Computed values

PBEsol predicts that CuAuSn intermetallic [I4/mmm] has an energy of formation of -0.13 eV per atom. PBE predicts that CdFeCoSb2P6O24 [R3] has a volume of 13.1 Å³ per atom. LDA predicts that a freestanding sheet of BN [Fmm2] (5-layer slab) has an ionization potential of 6.14 eV. PBEsol gives SrZrBi$_{2}$ intermetallic [R$\bar{3}$m] a density of states within about 0.2 eV of the Fermi level of 0.269 states/eV per atom and a mean Fermi velocity of 5.686 10⁵ m/s. PBEsol+D3(BJ) predicts that the (110) surface of α-Sn [Fd-3m] (11.7 Å film, hydrogen-capped) (remark: doubtful: the gap is so narrow that the bands may be crossed or inverted) has a calculated smallest direct gap of 0.111 eV. Experimentally, bulk Sn (α (gray tin), Fd-3m) has a band gap of 0.0 eV (zero-gap). PBEsol gives the (110) surface plane of ordered Sc$_{0.8}$Ga$_{0.2}$N [C2/m] (t$_{film}$ = 8.9 Å) a calculated band gap of 0.82 eV. LDA gives TiVO4 [Cmmm] (remark: doubtful: it includes the strain energy of another functional's geometry) an energy of formation of -3.05 eV per atom. r2SCAN predicts that Ti$_{2}$Pd$_{3}$ intermetallic [Cmcm] (remark: doubtful: it includes the strain energy of another functional's geometry) has an energy of formation of -0.62 eV per atom. LDA gives the (010) surface plane of ordered AlP$_{0.5}$Sb$_{0.5}$ [Cm] (t$_{film}$ = 10.4 Å) (remark: doubtful: it includes the strain energy of another functional's geometry) a surface energy of 0.81 J/m². r2SCAN gives Y$_{3}$Sc$_{4}$N$_{7}$ (yttrium scandium nitride) [C2/m] a lattice constant a of 14.48 Å, a lattice constant b of 3.303 Å, a lattice constant c of 8.120 Å and a β of the conventional cell of 112.1 °. r2SCAN predicts that ScTa3Re2 [Imm2] has an energy of formation of -0.24 eV per atom. PBE predicts that tin at the silicon position ($\mathrm{Sn_{Si}}$) in Si$_{4}$GeC$_{3}$ [P$\bar{4}$3m] (1 out of 16) has a substitution energy of 1.59 eV.